| Formula | Case | Theory | Minimum interatomic distance between O of the adsorbed molecule and Mo of the substrate surface [Å] | Shortest Mo–O distance between the molecule and an inhibitor (Mo in the molecule, O in the inhibitor) [Å] | z-position of the precursor Mo relative to the top heavy atom of the undisturbed layer [Å] | Adsorbate net charge from Bader analysis [e] |
|---|---|---|---|---|---|---|
| clean (110) surface of molybdenum | MoO2Cl2 adsorbed on a full inhibitor layer of CF3COOH (bound by CF3COOH → C2OF3* + O* + ½ H2; 3.9 per nm²), supercell area of 1.54 nm² | r2SCAN+rVV10 | 2.03 | 2.06 | -0.9 | -0.43 |